Simulation summary

## Rb$_3$K$_2$OsO$_6$ (C2/m, No. 12)
r2SCAN results
m$_e$*: 3.20 m_e

## L21 ErAg₂In
r2SCAN results
C11: 105 GPa
C12: 82.2 GPa
C44: 50.6 GPa

## NiIr2Pt (P4mm)
r2SCAN results
atomic volume: 14 Å³/atom

## C19H16O3 (P-1)
r2SCAN+rVV10 results
m$_e$*: 7.60 m_e